Crystal  Symmetry  Case  Functional  Remark  Result
a-InGaZnO (In:Ga:Zn = 3:1:1)  -  O atom (bonded to 3 In; 3.83 Å from the defect) at an O vacancy holding one H (charge -1; as H on metal; the missing O was bonded to 2 In and 2 Zn; nearest metals Zn at 1.7 Å, In at 2.2 Å, Zn at 2.3 Å, In at 2.6 Å and Zn at 3.7 Å)  LAK on r2SCAN geometries  such values missed their lab check; a learned potential made the glass; it may ionize in a larger cell; metals trap two of the electrons, and in HSE06 such forms are almost never as stable as charge +1  ¹⁷O quadrupolar coupling constant C_Q 4.93 MHz
Si(110):H (1 H per top Si) after H → F exchange at 0.8 sites/nm²  -  recoil ejection of F from the surface, F recoil perpendicular to and away from the surface, outermost site, 1 F–Si surface bond, cell area 1.25 nm², 0 K  r2SCAN molecular dynamics  this method missed its lab check on differences between elements' cohesive energies  critical recoil energy 6.90 eV; minimum recoil energy for ejection over the removal energy at frozen geometry 1.19
a-SiO2 terminated by OH at an areal density of 4.1 nm⁻²  -  band of the O-H stretch of hydrogen-bonded OH bonded to Si (the higher in wavenumber of 2 such; one mode per cell) at the reacting site after the step O-H* + O-Ru(C5H5)* → (O)2Ru* + CpH (earlier: RuCp2 binds at O-H and loses Cp as CpH), cell covering 1.5 square nanometres  r2SCAN+rVV10  one small patch, and a learned potential made the glass; the product may have lower forms  mean internuclear distance r of the bonds taking part in the stretch 0.968 angstrom; bond-parallel Cartesian force constant k_∥ between the two bonded atoms 45.9 eV/Å²; H···O hydrogen-bond length 2.01 angstrom
interstitial C near the interface of amorphous Al2O3 on amorphous InGaZn4O7  -  1.8 Å into the amorphous InGaZn4O7 from interface 1, bonded to 3 O at charge +4, bonded to 1 O + 2 Zn at charge 0, Fermi level at the VBM of amorphous InGaZn4O7, against graphite  r2SCAN  one site in one model; not converged with the cell's size; its depth differs with its charge; not checked against measurements  E_f (q = +4) -3.00 eV; E_f (q = +3) -0.78 eV; E_f (q = +2) -0.12 eV
*N2O → *NO + *N on PF3*-precovered Ru(0001), 2.9 PF3* nm⁻²  -  1.02 nm² of surface per periodic cell  rev-vdW-DF2  this method missed its lab check on clean surfaces' barriers  activation barrier relative to the adsorbed reactant 0.10 eV; reverse activation barrier from the separately adsorbed products 2.23 eV; transition-state level on the energy profile, with the gas-phase reactant as zero -1.08 eV; E_TS(covered) − E_TS(clean), both relative to the gas phase 0.09 eV
m-hafnium dioxide  -  H-O pair (H_i–O_i), μ_tot(q = -2) = 1 μB, μ_tot(q = -3) = 0 μB, q = -3 in a metastable atomic configuration  HSE06  one charge is never the lowest (negative U); the pair isn't bound at some charges  total mass-weighted distortion ΔQ (-2/-3) 9.98 amu^½ Å; maximum displacement of any atom between the q = -2 and q = -3 geometries 1.02 angstrom
As vacancy near the interface of In0.5Al0.5As strained in-plane to the In0.5Ga0.5As(001) lattice  -  0.7 Å into the In0.5Ga0.5As from interface 1, at a site bonded to 1 Al + 1 Ga + 2 In  HSE06  one site in one model; one charge is only metastable; the defect moves or rebonds away from this site; not converged with the cell's size; this method missed its lab check  (-1/-3) charge transition level above the VBM of In0.5Ga0.5As 1.13 eV; (-1/-3) charge transition level below the CBM of In0.5Ga0.5As -0.61 eV; (-1/-3) charge transition level above the VBM of In0.5Al0.5As 1.35 eV; (-1/-3) charge transition level below the CBM of In0.5Al0.5As -0.02 eV; (-2/-3) charge transition level above the VBM of In0.5Ga0.5As 1.07 eV; (-2/-3) charge transition level below the CBM of In0.5Ga0.5As -0.56 eV
CH3O adsorbed on the Mo(110) surface precovered with 1.7 × 10^14 C6H6/cm²  -  1.75 nm² of surface per periodic cell  RPBE//rev-vdW-DF2  the same calculation in rev-vdW-DF2 missed its lab check on clean surfaces  formation energy referenced to gas-phase CH4, H2O and H2 0.60 eV
cubic Al4Sb3As  #215  Zn interstitial defect, alloy with ordered site occupancies  HSE06  a lower state may be missing; this method missed its lab check on levels  E_ZPL (hole capture, initial charge 0) 0.74 eV; relaxation energy E_rel (hole capture, initial charge 0) 0.05 eV; photoluminescence peak energy for radiative recombination of a valence-band hole with the defect in charge state 0 0.68 eV; luminescence band width at 300 K for capture of a hole by the defect with charge 0 0.12 eV
a-InGaZnO (In:Ga:Zn = 1:4:1)  -  O atom (neighbours Ga at 1.95 Å (which has 4 O), Ga at 2.02 Å (5 O), Zn at 2.03 Å (4 O), Ga at 2.09 Å (5 O); 2.08 Å from the defect) at an O vacancy holding one H (charge -1; as H on metal; the missing O was bonded to 1 In, 1 Ga and 2 Zn; nearest metals Zn at 1.9 Å, Zn at 2.0 Å, Ga at 2.2 Å, In at 2.2 Å and Ga at 3.4 Å)  r2SCAN ΔSCF  not checked against measurements; a learned potential made the glass; metals trap two of the electrons, and in HSE06 such forms are almost never as stable as charge +1; includes a lasting rearrangement of the glass; without the cell's charged background, about 0.2 eV higher per unit of positive charge  ΔBE(O 1s) relative to the O mean in the defect-free film 0.92 eV
amorphous In-Zn oxide (In:Zn = 2:1)  -  In atom (bonded to 5 O at 2.08 to 2.29 Å), defect-free, quenched sample 7  r2SCAN  such values missed their lab check, which had only other elements; a learned potential made the glass  QCC C_Q for In-115 -137 MHz; quadrupole asymmetry parameter η 0.59
interstitial Co in OH-containing a-SiO2 at one OH group per six Si  -  q = +1, ensemble mean over amorphous models, lowest-energy site in each  r2SCAN  the glass is a bond-switching model  Bader charge of Co 0.82 e; net magnetic moment (spin) 2 μB